Relaxed structures from a DFT study of these cases:
- a Si dangling bond (backed by three Si, a centre of the Pb family) with added O near the interface of Si4O5N2 on Si(001)
- a Si dangling bond (backed by three Si, a centre of the Pb family) near the interface of Si4O5N2 on Si(001)

They can include metastable forms and reference structures, such as a clean host or a free molecule. Learned potentials proposed many of the starting structures, and made any amorphous part.

A periodic cell (H5N22O55Si154, charge +1), relaxed in r2SCAN:
236
Lattice="11.5491 0 0 0 11.5491 0 -0.5436 -0.5228 28.8671" pbc="T T T"
O 10.913 7.296 0.172
O 0.396 11.344 0.298
O 3.306 11.319 0.324
Si 10.301 11.416 0.494
Si 2.197 3.551 0.643
Si 9.298 3.844 0.576
O 5.152 6.021 0.59
Si 4.948 11.249 0.625
Si 4.572 7.531 0.652
Si 5.202 3.28 0.823
Si 9.466 7.445 1.008
Si 2.27 7.584 1.009
Si 1.846 11.345 1.115
Si 9.559 1.785 1.808
O 5.548 8.066 1.845
Si 5.47 5.232 2.034
Si 1.787 5.519 2.009
Si 9.548 9.579 1.957
Si 5.485 1.453 2.132
Si 1.835 1.822 2.224
Si 9.37 5.514 2.233
Si 5.531 9.659 2.286
Si 1.815 9.417 2.375
Si 7.582 1.715 3.258
Si 11.351 1.853 3.404
Si 7.382 5.602 3.417
Si 11.401 5.552 3.419
Si 7.613 9.648 3.386
Si 3.641 5.553 3.495
Si 11.334 9.451 3.508
Si 3.693 1.718 3.623
Si 3.684 9.562 3.737
Si 7.491 3.643 4.727
Si 7.492 7.606 4.7
Si 7.577 -0.07 4.814
Si 11.351 7.491 4.802
Si 11.358 11.444 4.777
Si 3.692 3.68 4.905
Si 11.375 3.696 4.85
Si 3.691 7.505 4.864
Si 3.636 11.444 5.047
Si 9.403 7.522 6.126
Si 9.471 -0.111 6.188
Si 1.741 3.676 6.227
Si 5.637 3.666 6.204
Si 9.41 3.693 6.151
Si 1.73 7.526 6.177
Si 5.632 7.547 6.175
Si 1.661 11.431 6.248
Si 5.653 11.422 6.217
Si 5.643 5.617 7.541
Si 9.415 5.618 7.529
Si 1.703 9.467 7.524
Si 5.61 9.471 7.539
Si 9.44 9.468 7.496
Si 1.717 1.777 7.606
Si 5.619 1.765 7.586
Si 9.447 1.79 7.564
Si 1.739 5.62 7.568
Si 3.673 1.753 8.913
Si 7.528 1.763 8.938
Si 3.692 5.623 8.904
Si 7.529 5.615 8.935
Si 11.348 5.621 8.915
Si 3.642 9.489 8.858
Si 7.533 9.47 8.892
Si 11.351 9.478 8.89
Si 11.356 1.778 8.951
Si 3.657 7.587 10.237
Si -0.182 -0.168 10.295
Si 3.654 -0.174 10.267
Si 7.516 -0.174 10.286
Si -0.181 3.692 10.293
Si 3.68 3.674 10.258
Si 7.515 3.682 10.284
Si -0.184 7.578 10.256
Si 7.528 7.562 10.265
Si 5.566 -0.168 11.633
Si 9.439 -0.16 11.649
Si 1.766 3.647 11.633
Si 9.437 3.64 11.625
Si 5.586 3.68 11.637
Si 1.74 7.551 11.63
Si 5.58 7.638 11.591
Si 9.456 7.586 11.617
Si 1.758 -0.164 11.667
Si 1.745 5.587 12.949
Si 9.483 5.61 12.863
Si 5.52 5.695 12.863
Si 5.57 1.734 13.002
Si 9.425 1.736 13.037
Si 1.796 9.457 13.042
Si 9.411 9.489 13.038
Si 1.745 1.747 13.062
Si 5.639 9.511 13.07
Si 7.507 5.776 14.048
Si -0.191 5.412 14.269
Si 3.652 5.665 14.323
Si -0.176 9.459 14.332
Si -0.209 1.679 14.414
Si 7.475 1.719 14.382
Si 3.692 1.781 14.421
Si 3.725 9.485 14.457
Si 7.548 9.637 14.515
Si 7.323 3.859 15.284
Si -0.244 7.395 15.469
Si 7.511 7.559 15.585
Si 3.657 3.784 15.729
Si -0.2 -0.263 15.81
Si 3.749 -0.144 15.815
Si 11.224 3.572 15.817
Si 3.819 7.51 15.846
Si 7.62 -0.008 16.067
Si 1.669 7.567 16.721
Si 9.041 3.859 16.76
Si 5.634 4.435 16.813
Si 9.432 7.095 16.816
Si 1.748 0.104 17.04
Si 1.731 3.351 17.034
Si 5.814 6.786 16.986
O 1.851 1.743 17.108
Si 5.584 -0.047 17.324
N 9.271 5.432 17.42
Si 9.674 -0.048 17.486
O 8.296 2.753 17.787
O 1.324 8.068 18.199
O 5.371 10.105 18.223
N 5.644 1.343 18.435
O 6.042 3.951 18.359
N 9.77 7.632 18.438
O 10.253 1.116 18.524
O 6.298 6.969 18.533
O 9.466 10.228 18.473
Si 6.898 2.591 18.622
O 1.936 3.804 18.596
Si 9.695 5.995 18.965
Si 1.84 -0.061 19.406
Si 9.379 8.939 19.449
O 11.123 5.424 19.46
N 3.562 -0.1 19.619
O 3.41 8.674 19.554
Si 4.434 9.946 19.566
Si 1.805 8.429 19.733
Si 4.538 1.325 19.808
Si 7.14 7.054 19.927
Si 10.864 1.329 20.037
N 1.046 1.492 19.956
N 7.794 8.66 20.038
O 7.406 2.313 20.119
Si 1.922 3.051 20.06
N 8.482 5.913 20.14
N 1.198 10.009 20.147
N 3.485 2.531 20.582
O 1.347 7.098 20.602
O 7.553 -0.305 20.816
Si 0.437 5.693 20.814
O 10.37 9.034 20.782
O 5.406 9.7 20.83
O 10.586 0.003 20.907
O 10.144 2.512 20.886
O 1.324 4.299 21.006
H 6.129 6.825 20.957
Si 7.011 9.744 21.095
Si -0.127 10.213 21.234
Si 7.051 1.183 21.253
N 5.369 1.161 21.354
Si 9.02 5.648 21.753
N 10.756 5.886 22.032
H 2.9 0.53 22.095
Si 3.883 1.616 22.093
O 8.636 4.157 22.24
Si 9.265 2.672 22.27
O 8.008 1.652 22.465
O 8.097 6.708 22.555
O 7.317 9.278 22.625
O 0.487 10.41 22.722
Si 7.23 7.82 23.338
O 5.643 7.432 23.373
O 10.204 2.433 23.552
O 3.955 2.052 23.658
Si 10.969 6.172 23.729
H 1.227 4.698 23.763
O 10.814 7.756 24.077
Si 1.004 10.912 24.208
H 7.082 4.375 24.342
N 0.867 5.466 24.315
O 3.229 8.098 24.341
O 2.52 -0.06 24.372
O 9.646 5.545 24.451
O 0.075 0.583 24.697
Si 4.707 7.515 24.695
Si 3.586 1.043 24.929
N 7.842 7.75 24.933
Si 10.482 1.686 24.958
N 0.882 9.495 25.148
N 7.112 4.955 25.169
Si 8.388 6.085 25.327
O 4.919 0.272 25.427
O 4.601 6.027 25.373
Si 10.908 8.765 25.354
O 9.793 9.928 25.425
O 9.194 0.932 25.589
Si 2.202 8.51 25.552
N 5.382 8.618 25.828
O 10.956 2.825 25.985
Si 1.354 5.556 25.973
Si 7.062 8.833 26.047
N 7.274 10.554 26.026
O 3.03 1.955 26.14
Si 5.734 5.146 26.167
O 1.811 7.085 26.22
Si 8.899 11.025 26.237
O 2.482 4.475 26.398
Si 5.936 -0.079 26.66
O 10.875 7.924 26.729
O 2.966 9.387 26.661
N 5.101 3.673 26.793
Si 3.406 3.292 27.017
N 0.012 5.269 27.02
N 8.874 6.153 26.951
Si 4.459 9.103 27.179
O 6.496 1.299 27.304
Si -0.396 3.633 27.362
O 6.294 6.036 27.416
Si 10.461 6.519 27.435
O 7.459 8.382 27.563
O 9.23 11.024 27.829
Si 6.087 2.755 27.925
N 5.106 10.54 27.887
Si 7.627 6.793 27.953
O 0.733 2.827 28.181
O 4.378 7.889 28.226
O 9.913 3.622 28.365
O 7.446 3.448 28.465
H 1.207 7.315 28.523
N 3.196 2.986 28.731

A periodic cell (H5N22O55Si154, charge -1), relaxed in r2SCAN:
236
Lattice="11.5491 0 0 0 11.5491 0 -0.5436 -0.5228 28.8671" pbc="T T T"
O 10.916 7.304 0.151
O 3.308 11.324 0.32
O 0.399 11.35 0.297
Si 10.303 11.418 0.496
Si 2.204 3.559 0.636
Si 9.305 3.848 0.568
O 5.154 6.03 0.586
Si 4.579 7.541 0.645
Si 4.953 11.26 0.614
Si 5.203 3.288 0.812
Si 9.473 7.451 0.995
Si 2.279 7.59 1.011
Si 1.85 11.351 1.117
Si 9.566 1.79 1.809
O 5.563 8.077 1.829
Si 5.475 5.238 2.031
Si 1.799 5.524 2.014
Si 9.557 9.579 1.961
Si 5.49 1.463 2.126
Si 1.843 1.83 2.224
Si 9.38 5.521 2.226
Si 5.542 9.669 2.28
Si 1.823 9.423 2.377
Si 7.588 1.718 3.264
Si 11.359 1.855 3.41
Si 7.392 5.604 3.418
Si 11.408 5.555 3.424
Si 7.62 9.651 3.393
Si 3.653 5.557 3.503
Si 11.343 9.452 3.515
Si 3.702 1.723 3.627
Si 3.696 9.565 3.736
Si 7.5 3.647 4.738
Si 7.501 7.606 4.711
Si 7.587 -0.069 4.825
Si 11.36 7.493 4.814
Si 11.367 11.444 4.788
Si 3.704 3.683 4.915
Si 11.382 3.699 4.859
Si 3.703 7.51 4.874
Si 3.647 11.445 5.052
Si 9.413 7.525 6.143
Si 9.481 -0.113 6.203
Si 1.75 3.678 6.239
Si 5.647 3.668 6.222
Si 9.42 3.694 6.168
Si 1.74 7.528 6.19
Si 5.643 7.55 6.192
Si 5.661 11.421 6.232
Si 1.673 11.43 6.259
Si 1.714 9.468 7.542
Si 9.451 9.468 7.523
Si 1.728 1.777 7.619
Si 5.629 1.763 7.605
Si 9.459 1.788 7.582
Si 1.75 5.622 7.584
Si 5.652 5.621 7.563
Si 9.425 5.621 7.55
Si 5.62 9.473 7.566
Si 3.681 1.75 8.934
Si 3.7 5.625 8.928
Si 11.362 5.622 8.938
Si 3.649 9.487 8.886
Si 7.544 9.472 8.926
Si 11.367 9.476 8.919
Si 7.54 1.755 8.957
Si 11.371 1.775 8.972
Si 7.54 5.621 8.961
Si -0.164 -0.167 10.326
Si 3.659 -0.173 10.296
Si 7.532 -0.171 10.328
Si -0.166 3.689 10.314
Si 3.684 3.672 10.28
Si 7.526 3.677 10.296
Si -0.164 7.575 10.29
Si 3.661 7.585 10.273
Si 7.539 7.564 10.306
Si 9.444 3.64 11.637
Si 5.598 3.677 11.649
Si 5.582 7.635 11.632
Si 1.77 -0.169 11.714
Si 5.571 -0.171 11.665
Si 9.464 -0.165 11.693
Si 1.776 3.651 11.668
Si 1.752 7.538 11.685
Si 9.478 7.587 11.655
Si 9.507 5.598 12.884
Si 5.512 5.676 12.891
Si 5.563 1.741 13.025
Si 1.757 5.57 13.014
Si 9.453 1.748 13.066
Si 1.757 1.754 13.102
Si 1.809 9.453 13.094
Si 5.62 9.514 13.112
Si 9.467 9.486 13.091
Si 7.517 5.769 14.044
Si -0.199 5.403 14.325
Si 7.483 1.718 14.38
Si 3.678 5.632 14.39
Si -0.137 9.416 14.428
Si -0.192 1.72 14.469
Si 3.7 1.809 14.473
Si 3.723 9.442 14.533
Si 7.561 9.623 14.513
Si 7.345 3.853 15.283
Si -0.126 7.356 15.558
Si 7.516 7.549 15.586
Si -0.157 -0.227 15.829
Si 3.733 -0.13 15.824
Si 3.624 3.762 15.846
Si -0.23 3.577 15.931
Si 3.732 7.476 15.896
Si 7.628 -0.02 16.056
Si 9.083 3.847 16.736
Si 5.65 4.442 16.795
Si 9.467 7.088 16.766
Si 5.776 6.795 16.95
Si 1.768 0.303 17.05
Si 1.682 6.98 17.002
O 1.927 1.921 17.176
Si 5.586 -0.054 17.304
Si 1.772 3.698 17.383
N 9.236 5.433 17.395
Si 9.687 -0.035 17.472
O 1.751 5.479 17.604
O 8.308 2.749 17.767
O 1.348 8.09 18.167
O 5.377 10.112 18.232
N 5.665 1.343 18.407
O 6.065 3.964 18.35
N 9.728 7.636 18.414
O 10.224 1.123 18.536
O 6.26 6.995 18.514
O 9.463 10.241 18.461
Si 6.91 2.599 18.595
Si 9.636 6.005 18.931
Si 1.827 -0.035 19.364
Si 9.368 8.945 19.421
O 11.043 5.424 19.452
N 3.555 -0.091 19.607
O 3.407 8.685 19.593
Si 4.42 9.956 19.563
Si 4.527 1.341 19.744
Si 1.786 8.444 19.675
Si 1.909 3.089 19.805
N 1.032 1.496 19.943
Si 7.106 7.084 19.893
Si 10.865 1.337 20.032
N 7.781 8.682 20.026
O 7.404 2.33 20.105
N 8.438 5.932 20.127
N 1.182 10.033 20.106
N 3.469 2.564 20.459
O 1.306 7.14 20.597
Si 0.433 5.721 20.738
O 7.533 -0.279 20.827
O 1.366 4.358 20.818
O 10.354 9.046 20.762
O 5.396 9.723 20.837
O 10.576 0.019 20.924
O 10.131 2.517 20.888
H 6.115 6.871 20.949
Si 7 9.764 21.079
Si 7.016 1.213 21.234
Si -0.13 10.222 21.191
N 5.334 1.203 21.322
Si 9.016 5.658 21.715
H 2.823 0.618 22.041
Si 3.83 1.681 22.004
N 10.76 5.879 22.004
O 8.629 4.176 22.235
Si 9.24 2.682 22.252
O 7.966 1.683 22.46
O 8.114 6.709 22.567
O 7.314 9.29 22.615
O 0.486 10.395 22.697
Si 7.237 7.83 23.313
O 5.649 7.435 23.367
O 3.927 2.083 23.599
O 10.165 2.441 23.551
H 1.319 4.801 23.697
Si 10.97 6.177 23.689
O 10.809 7.764 24.052
Si 1.004 10.915 24.163
O 2.519 -0.049 24.341
H 7.082 4.402 24.319
N 0.867 5.477 24.298
O 3.23 8.102 24.332
O 9.667 5.556 24.458
O 0.069 0.582 24.665
Si 4.711 7.524 24.68
Si 3.586 1.071 24.866
Si 10.48 1.687 24.937
N 7.84 7.763 24.92
N 0.883 9.504 25.128
N 7.119 4.965 25.157
Si 8.396 6.101 25.305
Si 10.91 8.77 25.326
O 4.919 0.301 25.39
O 4.606 6.038 25.367
O 9.791 9.93 25.423
Si 2.199 8.517 25.537
O 9.204 0.937 25.602
N 5.38 8.631 25.817
O 10.974 2.815 25.974
Si 1.353 5.564 25.952
Si 7.061 8.843 26.03
N 7.271 10.566 26.015
O 3.04 1.974 26.099
Si 5.742 5.157 26.154
O 1.816 7.091 26.213
Si 8.9 11.028 26.235
O 2.484 4.488 26.388
Si 5.926 -0.063 26.629
O 10.882 7.928 26.704
O 2.962 9.392 26.65
N 5.106 3.685 26.782
N 8.873 6.166 26.935
Si 3.41 3.298 26.993
N 0.011 5.272 27
Si 4.455 9.114 27.166
O 6.49 1.31 27.285
Si -0.394 3.635 27.343
O 6.298 6.043 27.41
Si 10.462 6.526 27.413
O 7.455 8.393 27.549
O 9.227 11.014 27.83
Si 6.087 2.764 27.915
Si 7.63 6.806 27.939
N 5.097 10.557 27.865
O 0.731 2.84 28.179
O 4.379 7.902 28.217
O 9.909 3.623 28.341
O 7.447 3.448 28.461
H 1.215 7.313 28.523
N 3.198 2.987 28.711

A periodic cell (H5N22O55Si154, charge -1), relaxed in r2SCAN:
236
Lattice="11.5491 0 0 0 11.5491 0 -0.5436 -0.5228 28.8671" pbc="T T T"
O 10.914 7.302 0.154
O 0.397 11.349 0.294
O 3.306 11.323 0.317
Si 10.302 11.418 0.49
Si 2.203 3.557 0.634
Si 9.303 3.848 0.576
O 5.154 6.027 0.589
Si 4.574 7.536 0.649
Si 4.95 11.252 0.62
Si 5.209 3.288 0.818
Si 9.469 7.448 0.997
Si 2.273 7.591 1.009
Si 1.848 11.351 1.115
Si 9.56 1.788 1.808
O 5.553 8.074 1.836
Si 5.471 5.239 2.037
Si 1.79 5.524 2.007
Si 9.549 9.58 1.957
Si 5.487 1.46 2.128
Si 1.836 1.83 2.22
Si 9.37 5.521 2.231
Si 5.532 9.665 2.286
Si 1.816 9.424 2.376
Si 7.582 1.72 3.263
Si 11.353 1.858 3.407
Si 7.384 5.609 3.422
Si 11.401 5.559 3.42
Si 7.614 9.653 3.391
Si 3.642 5.559 3.499
Si 11.335 9.456 3.512
Si 3.694 1.726 3.623
Si 3.685 9.566 3.739
Si 7.492 3.65 4.736
Si 7.492 7.612 4.712
Si 7.578 -0.065 4.822
Si 11.35 7.497 4.81
Si 11.356 11.449 4.785
Si 3.692 3.686 4.911
Si 11.375 3.704 4.854
Si 3.691 7.511 4.872
Si 3.634 11.451 5.048
Si 9.404 7.531 6.141
Si 9.47 -0.105 6.201
Si 1.739 3.683 6.235
Si 5.636 3.673 6.215
Si 9.413 3.701 6.161
Si 1.727 7.533 6.188
Si 5.63 7.554 6.187
Si 5.649 11.429 6.223
Si 1.661 -0.111 6.255
Si 9.414 5.625 7.546
Si 1.697 9.476 7.536
Si 9.437 9.476 7.519
Si 1.716 1.784 7.617
Si 5.617 1.77 7.597
Si 9.45 1.8 7.575
Si 1.737 5.626 7.581
Si 5.64 5.625 7.557
Si 5.604 9.482 7.551
Si 3.67 1.756 8.928
Si 7.53 1.774 8.945
Si 3.688 5.631 8.922
Si 11.348 5.629 8.935
Si 3.636 9.496 8.872
Si 7.522 9.485 8.912
Si 11.352 9.486 8.915
Si 11.358 1.784 8.968
Si 7.527 5.627 8.954
Si -0.176 -0.156 10.324
Si 3.649 -0.168 10.286
Si 7.52 -0.152 10.304
Si -0.18 3.697 10.312
Si 3.674 3.678 10.275
Si 7.505 3.688 10.299
Si -0.181 7.584 10.284
Si 3.645 7.597 10.256
Si 7.513 7.575 10.287
Si 5.568 -0.151 11.644
Si 9.428 3.655 11.635
Si 5.561 7.647 11.617
Si 9.447 7.615 11.631
Si 1.763 -0.172 11.706
Si 9.441 -0.159 11.677
Si 1.765 3.658 11.66
Si 5.576 3.697 11.661
Si 1.741 7.554 11.67
Si 9.459 5.632 12.857
Si 5.465 5.702 12.903
Si 5.54 1.749 13.026
Si 1.739 5.584 12.992
Si 1.761 1.754 13.088
Si 9.42 1.752 13.053
Si 1.806 9.457 13.095
Si 5.636 9.535 13.076
Si 9.463 9.499 13.084
Si 7.478 5.805 14.039
Si -0.234 5.463 14.265
Si -0.201 1.658 14.425
Si 7.456 1.734 14.389
Si 3.622 5.691 14.417
Si -0.148 9.375 14.428
Si 3.683 1.82 14.495
Si 3.76 9.435 14.484
Si 7.56 9.629 14.505
Si 7.194 3.887 15.251
Si -0.03 7.338 15.605
Si 7.531 7.563 15.601
Si 11.031 3.573 15.731
Si -0.161 -0.267 15.822
Si 3.754 -0.164 15.796
Si 3.601 3.809 15.864
Si 3.684 7.542 15.915
Si 7.626 -0.014 16.059
Si 8.914 3.873 16.687
Si 9.512 7.081 16.749
Si 5.594 4.494 16.831
Si 5.753 6.847 16.945
Si 1.788 0.131 17.054
O 0.417 3.785 17.07
Si 1.739 6.889 17.13
O 1.993 1.762 17.183
Si 5.582 -0.063 17.309
N 9.24 5.417 17.38
Si 9.691 -0.043 17.47
Si 1.938 3.376 17.504
O 8.252 2.739 17.744
O 1.328 8.166 18.185
O 5.377 10.103 18.235
N 5.644 1.335 18.424
O 6.032 3.967 18.366
N 9.749 7.615 18.409
O 10.234 1.124 18.526
O 6.261 7.003 18.513
O 9.486 10.23 18.46
Si 6.875 2.598 18.601
Si 9.657 5.982 18.916
Si 1.843 -0.078 19.397
O 11.073 5.418 19.447
Si 9.393 8.926 19.413
N 3.567 -0.113 19.631
O 3.418 8.667 19.621
Si 4.434 9.931 19.573
Si 1.791 8.439 19.691
Si 4.548 1.303 19.789
N 1.054 1.477 19.949
Si 1.971 3.043 19.913
Si 7.124 7.069 19.881
Si 10.876 1.331 20.021
N 7.806 8.664 20.019
O 7.401 2.321 20.102
N 8.457 5.912 20.116
N 1.207 10.023 20.174
N 3.508 2.525 20.55
O 1.33 7.115 20.605
Si 0.443 5.711 20.743
O 7.572 -0.299 20.809
O 1.379 4.335 20.83
O 10.366 9.039 20.766
O 5.425 9.708 20.836
O 10.583 0.016 20.913
O 10.159 2.518 20.88
H 6.142 6.851 20.945
Si 7.03 9.747 21.07
Si 7.055 1.188 21.23
Si -0.132 10.219 21.216
N 5.376 1.151 21.352
Si 9.026 5.644 21.708
N 10.771 5.863 22.006
H 2.897 0.538 22.089
Si 3.884 1.619 22.062
Si 9.271 2.673 22.248
O 8.647 4.16 22.234
O 8.01 1.66 22.449
O 8.124 6.692 22.562
O 7.34 9.276 22.609
O 0.449 10.414 22.733
Si 7.25 7.818 23.309
O 5.659 7.432 23.365
O 10.201 2.426 23.545
O 3.956 2.055 23.64
H 1.334 4.8 23.704
Si 10.977 6.167 23.692
O 10.815 7.755 24.05
Si 0.997 10.913 24.195
H 7.087 4.393 24.315
N 0.873 5.47 24.305
O 3.236 8.093 24.335
O 2.517 -0.06 24.367
O 9.675 5.545 24.46
O 0.082 0.586 24.721
Si 4.719 7.515 24.679
Si 3.588 1.047 24.904
Si 10.479 1.685 24.947
N 7.849 7.75 24.918
N 0.887 9.491 25.14
N 7.126 4.953 25.156
Si 8.402 6.088 25.306
Si 10.912 8.758 25.326
O 4.918 0.272 25.416
O 4.613 6.026 25.359
O 9.796 9.923 25.418
Si 2.207 8.509 25.543
O 9.193 0.928 25.582
N 5.387 8.617 25.82
O 10.936 2.824 25.987
Si 1.359 5.558 25.959
Si 7.069 8.83 26.029
N 7.276 10.553 26.018
O 3.04 1.959 26.125
Si 5.747 5.145 26.152
O 1.826 7.084 26.221
Si 8.903 11.021 26.228
O 2.49 4.48 26.388
Si 5.935 -0.08 26.647
O 10.88 7.918 26.704
O 2.973 9.388 26.651
N 5.11 3.675 26.782
N 8.877 6.151 26.937
Si 3.414 3.293 27.004
N 0.018 5.269 27.007
Si 4.464 9.102 27.17
O 6.493 1.298 27.296
Si -0.393 3.636 27.355
O 6.3 6.033 27.407
Si 10.463 6.518 27.417
O 7.464 8.381 27.547
O 9.234 11.02 27.822
Si 6.093 2.757 27.918
Si 7.633 6.793 27.939
N 5.108 10.539 27.879
O 0.743 2.832 28.167
O 4.382 7.887 28.216
O 7.461 3.44 28.447
O 9.93 3.637 28.378
H 1.208 7.32 28.523
N 3.203 2.99 28.72

A periodic cell (H5N22O55Si154, charge +1), relaxed in HSE06:
236
Lattice="11.5491 0 0 0 11.5491 0 -0.5436 -0.5228 28.8671" pbc="T T T"
O 10.915 7.283 0.169
O 0.39 11.346 0.324
O 3.301 11.315 0.342
Si 10.299 11.415 0.517
Si 9.299 3.831 0.58
O 5.154 6.028 0.612
Si 4.94 11.245 0.632
Si 2.198 3.558 0.655
Si 4.574 7.535 0.678
Si 5.187 3.288 0.829
Si 9.472 7.441 1.003
Si 2.273 7.58 1.036
Si 1.843 11.345 1.132
Si 9.563 1.783 1.827
O 5.547 8.069 1.868
Si 5.466 5.234 2.049
Si 1.794 5.517 2.033
Si 9.553 9.572 1.968
Si 5.48 1.456 2.135
Si 1.841 1.825 2.235
Si 9.375 5.51 2.232
Si 5.529 9.662 2.3
Si 1.815 9.418 2.391
Si 7.58 1.714 3.263
Si 11.356 1.854 3.416
Si 7.388 5.598 3.423
Si 11.401 5.551 3.429
Si 7.616 9.647 3.393
Si 3.644 5.556 3.513
Si 11.334 9.449 3.522
Si 3.697 1.72 3.633
Si 3.684 9.565 3.75
Si 7.494 3.641 4.732
Si 7.495 7.604 4.704
Si 7.58 -0.07 4.819
Si 11.352 7.488 4.811
Si 11.36 11.445 4.785
Si 3.697 3.68 4.916
Si 11.377 3.697 4.86
Si 3.693 7.508 4.875
Si 3.638 11.447 5.058
Si 9.404 7.522 6.131
Si 9.473 -0.109 6.192
Si 1.743 3.677 6.234
Si 5.641 3.666 6.211
Si 9.411 3.693 6.157
Si 1.731 7.526 6.184
Si 5.637 7.548 6.18
Si 5.657 11.422 6.222
Si 1.662 11.432 6.255
Si 5.645 5.618 7.545
Si 9.416 5.619 7.533
Si 1.704 9.468 7.527
Si 5.614 9.472 7.543
Si 9.442 9.469 7.498
Si 1.718 1.779 7.611
Si 5.623 1.766 7.59
Si 9.449 1.792 7.567
Si 1.741 5.621 7.573
Si 3.676 1.753 8.914
Si 7.531 1.764 8.94
Si 3.695 5.625 8.906
Si 7.531 5.616 8.938
Si 11.35 5.623 8.917
Si 3.645 9.491 8.858
Si 7.536 9.472 8.893
Si 11.352 9.481 8.891
Si 11.358 1.779 8.953
Si 3.658 7.59 10.236
Si -0.18 -0.166 10.296
Si 3.657 -0.172 10.266
Si 7.519 -0.171 10.285
Si -0.179 3.694 10.292
Si 3.683 3.675 10.257
Si 7.518 3.683 10.284
Si -0.183 7.581 10.255
Si 7.531 7.564 10.265
Si 5.57 -0.166 11.63
Si 9.44 -0.158 11.647
Si 1.769 3.65 11.629
Si 9.439 3.642 11.622
Si 5.589 3.68 11.634
Si 1.74 7.556 11.627
Si 5.581 7.642 11.588
Si 9.459 7.591 11.616
Si 1.76 -0.162 11.665
Si 1.747 5.591 12.941
Si 9.487 5.613 12.857
Si 5.522 5.695 12.854
Si 5.572 1.736 12.997
Si 9.426 1.739 13.032
Si 1.797 9.46 13.039
Si 9.411 9.493 13.034
Si 1.747 1.751 13.056
Si 5.643 9.514 13.065
Si 7.508 5.777 14.034
Si -0.187 5.416 14.262
Si 3.656 5.668 14.312
Si -0.176 9.463 14.328
Si -0.207 1.684 14.406
Si 7.477 1.72 14.375
Si 3.693 1.786 14.414
Si 3.729 9.488 14.449
Si 7.549 9.641 14.512
Si 7.325 3.863 15.272
Si -0.247 7.399 15.46
Si 7.514 7.555 15.57
Si 3.657 3.79 15.718
Si -0.201 -0.253 15.803
Si 3.747 -0.139 15.806
Si 11.223 3.578 15.807
Si 3.837 7.512 15.826
Si 7.617 -0.003 16.061
Si 1.681 7.582 16.7
Si 9.039 3.862 16.752
Si 5.636 4.436 16.798
Si 9.43 7.088 16.807
Si 1.748 0.114 17.029
Si 1.73 3.354 17.021
Si 5.824 6.783 16.978
O 1.852 1.75 17.076
Si 5.577 -0.04 17.318
N 9.276 5.431 17.42
Si 9.672 -0.043 17.48
O 8.286 2.751 17.765
O 1.354 8.063 18.181
O 5.364 10.117 18.216
O 6.037 3.946 18.34
N 5.635 1.349 18.424
N 9.757 7.635 18.424
O 10.247 1.11 18.527
O 6.311 6.974 18.521
O 9.464 10.226 18.453
Si 6.892 2.59 18.605
O 1.932 3.798 18.583
Si 9.691 6.004 18.963
Si 1.841 -0.054 19.392
Si 9.379 8.945 19.436
O 11.118 5.439 19.462
N 3.56 -0.092 19.609
O 3.418 8.682 19.552
Si 4.434 9.958 19.561
Si 1.816 8.431 19.72
Si 4.534 1.333 19.798
N 1.045 1.494 19.942
Si 7.146 7.067 19.919
Si 10.866 1.323 20.035
Si 1.917 3.054 20.049
N 7.798 8.672 20.034
O 7.404 2.306 20.099
N 8.484 5.929 20.141
N 1.205 10.01 20.127
N 3.477 2.531 20.576
O 1.351 7.105 20.588
O 7.551 -0.301 20.832
Si 0.437 5.705 20.809
O 10.381 9.037 20.757
O 5.408 9.712 20.82
O 10.603 -0.005 20.903
O 10.147 2.493 20.898
H 6.128 6.841 20.946
O 1.321 4.308 20.989
Si 7.01 9.748 21.095
Si 7.045 1.191 21.242
Si -0.113 10.206 21.22
N 5.364 1.173 21.338
Si 9.023 5.659 21.752
N 10.76 5.904 22.03
H 2.903 0.523 22.084
Si 3.88 1.615 22.082
O 8.656 4.162 22.225
Si 9.261 2.671 22.273
O 7.989 1.673 22.455
O 8.086 6.705 22.553
O 7.304 9.269 22.62
O 0.505 10.391 22.707
Si 7.217 7.815 23.335
O 5.633 7.431 23.377
O 3.959 2.042 23.649
O 10.176 2.424 23.568
Si 10.964 6.179 23.73
H 1.226 4.711 23.753
O 10.809 7.758 24.091
Si 1.004 10.901 24.196
N 0.855 5.463 24.315
O 2.51 -0.051 24.366
H 7.084 4.369 24.353
O 9.635 5.553 24.437
O 3.229 8.087 24.351
O 0.057 0.562 24.668
Si 4.708 7.509 24.704
Si 3.587 1.042 24.922
N 7.826 7.749 24.93
Si 10.477 1.667 24.963
N 0.885 9.489 25.144
N 7.115 4.954 25.174
Si 8.384 6.091 25.321
O 4.909 0.26 25.427
O 4.612 6.025 25.381
Si 10.912 8.761 25.369
O 9.789 9.912 25.464
O 9.201 0.915 25.611
Si 2.2 8.497 25.557
N 5.375 8.614 25.84
O 10.976 2.793 25.992
Si 1.347 5.545 25.971
N 7.268 10.55 26.042
O 3.044 1.96 26.133
Si 7.055 8.83 26.051
Si 5.742 5.144 26.176
O 1.806 7.072 26.219
Si 8.896 11.014 26.265
O 2.477 4.468 26.392
Si 5.922 -0.087 26.665
O 10.895 7.913 26.736
O 2.96 9.365 26.672
N 5.102 3.676 26.803
N 8.879 6.162 26.941
Si 3.407 3.294 27.017
N 0.004 5.252 27.014
Si 4.453 9.094 27.193
O 6.468 1.295 27.309
Si -0.402 3.617 27.363
O 6.306 6.028 27.425
Si 10.465 6.51 27.433
O 7.457 8.377 27.561
Si 6.074 2.75 27.936
Si 7.636 6.793 27.948
N 5.093 10.535 27.894
O 9.221 11.018 27.856
O 0.718 2.835 28.21
O 9.89 3.601 28.343
O 4.377 7.894 28.253
O 7.432 3.42 28.494
H 1.215 7.292 28.545
N 3.188 2.994 28.73
